First-principles data

compound, symmetry, theory, magnetic moment [μB/atom]
Y2FeO4, I4/mmm, PBEsol+SOC, 0.36
SrMnSb2, "P4/nmm, No. 129", TPSS, 0.00
MoWAl2Co4, Amm2, DFT (PBEsol), 0.09
FeB2, "P6/mmm, No. 191", DFT-LDA, 0.16